Computed values

PbSnAs₂ in #160 was studied in PBE+D3(BJ), where its average volume per atom equals 33.7 Å³/atom.